{"formula": "amorphous InGaZnO₄ with a low mass density of 5.24 g cm⁻³", "case": "O atom (bonded to 3 In and 1 Zn; 2.85 Å from the defect) at an O vacancy (charge 0; the missing O was bonded to 2 In and 2 Zn; nearest metals In at 2.1 Å, In at 2.1 Å, Zn at 2.5 Å, Zn at 2.6 Å and Ga at 3.7 Å)", "xc": "r2SCAN", "remark": "such values missed their lab check; a learned potential made the glass; includes a lasting rearrangement of the glass", "¹⁷O C_Q [MHz]": -2.08, "electric field gradient asymmetry parameter": 0.75}